r²SCAN+rVV10 run on HgSnGePAs (No. 6) finished: computed electronic band gap = 0.0 eV
PBEsol run on SrAg₂GeS₂Se₂ (No. 1), -2% biaxial strain parallel to (010) finished: mean atomic volume = 23 Å3/atom
MS-PBEl run on zircon-type LuVO4 (I41/amd) finished: enthalpy of formation = -2.9 eV per atom
HSEsol run on NiAs-type vanadium(II) sulfide, under 10 GPa finished: computed electronic band gap = 0.0 eV
MACE-MPA-0 (machine-learned potential) run on Ba₃CdO₄ (No. 65) finished: enthalpy of formation = -2.2 eV per atom
HSE06+BSE run on TiTeSe₄O₁₂ (No. 2) finished: refractive index n at 589 nm with electron-hole interaction = 2.406
PBEsol run on IrCo4Ni2 (R3m), -1% biaxial strain in the (0001) plane finished: net magnetic moment μ = 1.1 μ_B/atom
HSE06 run on Cu2SnTe3 (Imm2), +1.5% biaxial strain in the (010) plane finished: mean atomic volume = 30 Å3/atom
rev-vdW-DF2 run on Bi₃InS₂Te₄ (No. 160) finished: mean atomic volume = 31 Å3/atom
mBEEF run on CoRu₂Al₂ (No. 44) finished: density of states within about 0.2 eV of the Fermi energy = 0.670 states/eV per atom
r²SCAN run on Sn4CGe3 (P3m1) finished: Hill-averaged shear modulus GH = 31.18 GPa, isotropic Young's modulus in the Voigt–Reuss–Hill (VRH) scheme = 79.78 GPa, C11 = 96.50 GPa, C12 = 42.41 GPa, C13 = 31.93 GPa, C33 = 141.2 GPa
HSE06 run on AlGaS2Te (Pmm2), +1.5% shear strain between [100] and [001] (remark: doubtful) finished: average electron effective mass = 0.49 m_e